formula; case; method; remark; result
(111) face of silicon with one hydrogen atom chemisorbed on each outermost atom; band of the bend of SiH bonded to three Si (18 modes per cell), 1.2 nm² cell; r2SCAN+rVV10; not checked against measurements; IR intensity per cell with the field normal to the surface 0.0 km/mol
gas-phase abstraction Ti(N(CH3)2)2Cl2 + OH → Ti(CH3NCH2)(N(CH3)2)Cl2 + H2O; -; ωB97M-V//ωB97X-D3(BJ); -; "Eckart tunneling correction factor for the highest transition state at 100 °C 1; Eckart tunneling correction factor for the highest transition state at 200 °C 1; Eckart tunneling correction factor for the highest transition state at 300 °C 1; Eckart tunneling correction factor for the highest transition state at 400 °C 1"